Simulation summary

[LAK on r2SCAN geometries] a-In–Ga–Zn–O with cation ratio In:Ga:Zn = 2:1:3, O atom (neighbours Zn at 2.01 Å (which has 4 O), In at 2.18 Å (4 O), In at 2.22 Å (5 O), In at 2.25 Å (6 O); 3.3 Å from the defect) at an O vacancy (charge +1; the missing O was bonded to 2 In and 2 Zn; nearest metals Zn at 2.0 Å, In at 2.1 Å, In at 2.4 Å, Zn at 2.8 Å and In at 3.4 Å) (remark: not checked against measurements; a learned potential made the glass; it may ionize in a larger cell; this form is never the stable one in HSE06): isotropic hyperfine interaction constant of the ¹⁷O nucleus = -115 MHz, principal ¹⁷O hyperfine coupling constant of smallest magnitude = -105 MHz, intermediate-magnitude principal value of the ¹⁷O hyperfine tensor = -105 MHz, largest-magnitude principal component of the oxygen-17 hyperfine interaction = -135 MHz
[LAK on r2SCAN geometries] underdense amorphous InGaZnO4 of density 4.75 g/cm³, O atom (neighbours Ga at 1.81 Å (which has 3 O), Ga at 1.89 Å (4 O), In at 2.20 Å (5 O); 3.29 Å from the defect) at an O vacancy (charge +1; the missing O was bonded to 2 In and 1 Ga; nearest metals In at 1.8 Å, Ga at 2.0 Å, Zn at 3.0 Å, In at 3.1 Å and Ga at 3.4 Å) (remark: not checked against measurements; a learned potential made the glass; this form is never the stable one in HSE06): isotropic hyperfine interaction constant of the ¹⁷O nucleus = -28.3 MHz, principal ¹⁷O hyperfine coupling constant of smallest magnitude = -16.3 MHz, intermediate-magnitude principal value of the ¹⁷O hyperfine tensor = -16.6 MHz, largest-magnitude principal component of the oxygen-17 hyperfine interaction = -52.1 MHz
[r²SCAN] Ga-Zn-O in the amorphous phase (Ga:Zn at. ratio 2:1), O atom (neighbours Zn at 1.95 Å (which has 4 O), Zn at 2.03 Å (4 O), Zn at 2.04 Å (3 O), Zn at 2.19 Å (5 O); 2.46 Å from the defect) with the most spin in its sphere at interstitial H (charge 0; as H on metal; nearest metals Zn at 1.7 Å, Zn at 1.8 Å, Zn at 2.1 Å, Ga at 3.3 Å and Ga at 3.5 Å) (remark: a learned potential made the glass; this form is never the stable one in HSE06): isotropic hyperfine interaction constant of the ¹⁷O nucleus = -29.0 MHz, principal ¹⁷O hyperfine coupling constant of smallest magnitude = 14.0 MHz, intermediate-magnitude principal value of the ¹⁷O hyperfine tensor = 14.0 MHz, largest-magnitude principal component of the oxygen-17 hyperfine interaction = -115 MHz
[HSE06 on r2SCAN geometries] In-Zn-O in the amorphous phase (In:Zn at. ratio 1:2), O atom (neighbours Zn at 1.95 Å (which has 4 O), Zn at 2.03 Å (5 O), In at 2.11 Å (4 O), In at 2.23 Å (6 O); 3.04 Å from the defect) at an O vacancy (charge +1; the missing O was bonded to 2 In and 2 Zn; nearest metals In at 2.0 Å, Zn at 2.3 Å, Zn at 2.5 Å, In at 2.7 Å and Zn at 3.2 Å) (remark: not checked against measurements; a learned potential made the glass; it may ionize in a larger cell; this form is never the stable one in HSE06): isotropic hyperfine interaction constant of the ¹⁷O nucleus = -54.7 MHz, principal ¹⁷O hyperfine coupling constant of smallest magnitude = -43.0 MHz, intermediate-magnitude principal value of the ¹⁷O hyperfine tensor = -43.3 MHz, largest-magnitude principal component of the oxygen-17 hyperfine interaction = -77.9 MHz
[HSE06 on r2SCAN geometries] a-In–Ga–Zn–O with cation ratio In:Ga:Zn = 4:2:3, O atom (neighbours In at 2.16 Å (which has 5 O), In at 2.17 Å (4 O), In at 2.25 Å (6 O), In at 2.33 Å (6 O); 2.86 Å from the defect) at an O vacancy (charge +1; the missing O was bonded to 3 In and 1 Zn; nearest metals Zn at 2.0 Å, In at 2.1 Å, In at 2.5 Å, In at 3.0 Å and Zn at 3.6 Å) (remark: not checked against measurements; a learned potential made the glass; it may ionize in a larger cell; this form is never the stable one in HSE06): isotropic hyperfine interaction constant of the ¹⁷O nucleus = -106 MHz, principal ¹⁷O hyperfine coupling constant of smallest magnitude = -94.0 MHz, intermediate-magnitude principal value of the ¹⁷O hyperfine tensor = -94.0 MHz, largest-magnitude principal component of the oxygen-17 hyperfine interaction = -131 MHz
[LAK on r2SCAN geometries] amorphous In-Ga-Zn oxide (In:Ga:Zn = 3:2:1), O atom (neighbours Zn at 2.01 Å (which has 4 O), In at 2.14 Å (6 O), In at 2.16 Å (5 O), Ga at 2.32 Å (4 O); 2.41 Å from the defect) at an O vacancy (charge +1; the missing O was bonded to 1 In, 1 Ga and 2 Zn; nearest metals Ga at 1.9 Å, Zn at 2.2 Å, Zn at 2.2 Å, In at 2.4 Å and In at 3.5 Å) (remark: not checked against measurements; a learned potential made the glass; it may ionize in a larger cell; this form is never the stable one in HSE06): isotropic hyperfine interaction constant of the ¹⁷O nucleus = -85.0 MHz, principal ¹⁷O hyperfine coupling constant of smallest magnitude = -70.0 MHz, intermediate-magnitude principal value of the ¹⁷O hyperfine tensor = -71.0 MHz, largest-magnitude principal component of the oxygen-17 hyperfine interaction = -116 MHz
[LAK on r2SCAN geometries] Ga-Zn-O in the amorphous phase (Ga:Zn at. ratio 1:5), O atom (neighbours Zn at 1.92 Å (which has 3 O), Zn at 1.94 Å (4 O), Zn at 1.97 Å (4 O), Zn at 2.04 Å (5 O); 2.49 Å from the defect) at interstitial H (charge 0; as H on metal; nearest metals Zn at 1.8 Å, Zn at 1.8 Å, Zn at 2.6 Å, Zn at 2.7 Å and Zn at 3.1 Å) (remark: a learned potential made the glass; the structure isn't a minimum in HSE06; this form is never the stable one in HSE06): isotropic hyperfine interaction constant of the ¹⁷O nucleus = -21.3 MHz, principal ¹⁷O hyperfine coupling constant of smallest magnitude = 3.4 MHz, intermediate-magnitude principal value of the ¹⁷O hyperfine tensor = 3.7 MHz, largest-magnitude principal component of the oxygen-17 hyperfine interaction = -71.0 MHz
[r²SCAN] a-In–Ga–Zn–O with cation ratio In:Ga:Zn = 1:2:1, O atom (neighbours Ga at 1.83 Å (which has 4 O), Ga at 1.91 Å (3 O), Ga at 1.92 Å (4 O); 2.87 Å from the defect) at an O vacancy (charge +1; the missing O was bonded to 2 Ga and 1 Zn; nearest metals Ga at 1.6 Å, Zn at 2.6 Å, Ga at 2.7 Å, Ga at 2.9 Å and Ga at 3.1 Å) (remark: not checked against measurements; a learned potential made the glass; this form is never the stable one in HSE06): isotropic hyperfine interaction constant of the ¹⁷O nucleus = -82.0 MHz, principal ¹⁷O hyperfine coupling constant of smallest magnitude = -72.0 MHz, intermediate-magnitude principal value of the ¹⁷O hyperfine tensor = -72.0 MHz, largest-magnitude principal component of the oxygen-17 hyperfine interaction = -101 MHz
[LAK on r2SCAN geometries] amorphous Ga2O3, O atom (neighbours Ga at 1.78 Å (which has 4 O), Ga at 1.89 Å (4 O), Ga at 1.91 Å (4 O); 2.06 Å from the defect) at an O vacancy (charge +1; the missing O was bonded to 3 Ga; nearest metals Ga at 1.7 Å, Ga at 1.7 Å, Ga at 2.5 Å, Ga at 3.1 Å and Ga at 3.1 Å) (remark: not checked against measurements; a learned potential made the glass; this form is never the stable one in HSE06): isotropic hyperfine interaction constant of the ¹⁷O nucleus = -66.4 MHz, principal ¹⁷O hyperfine coupling constant of smallest magnitude = -56.3 MHz, intermediate-magnitude principal value of the ¹⁷O hyperfine tensor = -56.7 MHz, largest-magnitude principal component of the oxygen-17 hyperfine interaction = -86.1 MHz
[HSE06 on r2SCAN geometries] a-In–Ga–Zn–O with cation ratio In:Ga:Zn = 1:3:2, O atom (neighbours Ga at 1.89 Å (which has 3 O), Ga at 1.91 Å (4 O), In at 2.18 Å (6 O), Zn at 2.45 Å (5 O); 3.21 Å from the defect) at an O vacancy holding one H (charge 0; as H on metal; the missing O was bonded to 3 Ga; nearest metals Ga at 1.9 Å, Ga at 1.9 Å, Ga at 2.0 Å, Ga at 3.3 Å and Ga at 3.3 Å) (remark: not checked against measurements; a learned potential made the glass; it may ionize in a larger cell; this form is never the stable one in HSE06): isotropic hyperfine interaction constant of the ¹⁷O nucleus = -93.0 MHz, principal ¹⁷O hyperfine coupling constant of smallest magnitude = -82.0 MHz, intermediate-magnitude principal value of the ¹⁷O hyperfine tensor = -83.0 MHz, largest-magnitude principal component of the oxygen-17 hyperfine interaction = -116 MHz
[r²SCAN] In-Ga-O in the amorphous phase (In:Ga at. ratio 1:5), O atom (neighbours Ga at 1.81 Å (which has 4 O), Ga at 1.85 Å (4 O), In at 2.15 Å (5 O); 2.57 Å from the defect) at interstitial H (charge 0; as H on metal; nearest metals Ga at 2.2 Å, Ga at 2.9 Å, In at 3.1 Å, Ga at 3.3 Å and Ga at 3.3 Å) (remark: a learned potential made the glass; the structure isn't a minimum in HSE06; this form is never the stable one in HSE06): isotropic hyperfine interaction constant of the ¹⁷O nucleus = -19.0 MHz, principal ¹⁷O hyperfine coupling constant of smallest magnitude = -9.8 MHz, intermediate-magnitude principal value of the ¹⁷O hyperfine tensor = -10.2 MHz, largest-magnitude principal component of the oxygen-17 hyperfine interaction = -36.9 MHz
[HSE06 on r2SCAN geometries] a-In–Ga–Zn–O with cation ratio In:Ga:Zn = 5:1:3, O atom (neighbours Zn at 1.91 Å (which has 4 O), In at 2.06 Å (3 O), In at 2.16 Å (6 O), Zn at 2.21 Å (5 O); 3.43 Å from the defect) at an O vacancy holding one H (charge 0; as H on metal; the missing O was bonded to 2 In, 1 Ga and 1 Zn; nearest metals Ga at 2.0 Å, In at 2.1 Å, In at 2.2 Å, Zn at 2.4 Å and In at 3.4 Å) (remark: not checked against measurements; a learned potential made the glass; this form is never the stable one in HSE06): isotropic hyperfine interaction constant of the ¹⁷O nucleus = -25.4 MHz, principal ¹⁷O hyperfine coupling constant of smallest magnitude = -15.2 MHz, intermediate-magnitude principal value of the ¹⁷O hyperfine tensor = -15.5 MHz, largest-magnitude principal component of the oxygen-17 hyperfine interaction = -45.5 MHz